When Pt2VS3Se3 (space group P3m1) is calculated with GGA-PBEsol, the calculated Eg is 0.00 eV. When beryllium gold selenide (BeAu4Se6) (space group R-3m) is calculated with RPBE+D3, the D(E) averaged from about 0.4 eV below to about 0.4 eV above EF is 0.342 states/eV per atom. We ran MACE-MPA-0 (machine-learned potential) on chromium aluminum boride (CrAl2B2) (space group Imm2) (remark: doubtful: it relaxed to a cell whose proportions differ from the given one's by over 8%) and found that its heat of formation is 0.08 eV atom⁻¹. We ran MACE-MPA-0 (machine-learned potential) on bismuth titanium iron oxide (Bi2TiFeO6) (space group Amm2) ((001) biaxial strain, ε = -3%) and found that its average volume per atom is 15.5 A^3/atom. We ran GGA-PBE on ordered SnGe0.5Si1.5N4 (space group Pm) (under uniaxial strain of -2.4% in the [001] direction) and found that its average volume per atom is 12.8 A^3/atom. When Al3PAs2 (space group Imm2) (in the Ga3PAs2 lattice) is calculated with r²SCAN (remark: doubtful), the average electron effective mass is 0.32 m_0. We ran GGA-PBE on Sc4YB2N7 (space group Cm) and found that its average volume per atom is 12.1 A^3/atom. When zirconium niobium molybdenum carbide (ZrNb3Mo2C3) (space group P3m1) is calculated with r²SCAN, the heat of formation is -0.48 eV atom⁻¹. We ran GGA-PBEsol on Gd2O2Se (space group P-3m1) (-0.75% uniaxial strain along [0001]) and found that its mean transverse normal strain is 0.212 %. We ran HSE on ordered KTa0.5Nb0.5O3 (space group Amm2) ((001) biaxial strain, ε = -0.75%) and found that its calculated minimum direct band gap is 3.308 eV. We ran GGA-PBEsol on intermetallic RhCo3 (space group R-3m) and found that its ρλ perpendicular to the c-axis is 5.236 10⁻¹⁶ Ω m² and its bulk resistivity × MFP, c direction is 6.249 10⁻¹⁶ Ω m². When ordered Al0.5In0.5N (space group Cm) ((001) biaxial strain, ε = +0.75%) is calculated with r2SCAN+D3(BJ), the average ε∞ is 5.589 and the static refractive index n(0) averaged over directions is 2.364.